Computed values

C on Si's site next to Pt on Si's site in diamond cubic Si (Fd-3m) (charge -1, spin 1/2, about Cs symmetry, nucleus: Si with 1 Pt at 2.34 Å and 3 Si at 2.36 to 2.41 Å, 2.34 Å from the atom with the most spin, mean of 2 alike) was studied in r2SCAN on HSE06 geometries (remark: rough, as it's sensitive to the k-mesh; the isotropic part lacks core polarization), where its isotropic ²⁹Si hyperfine coupling a equals -23.1 MHz and its axial ²⁹Si hyperfine coupling b (A∥ = a + 2b) equals -3.76 MHz.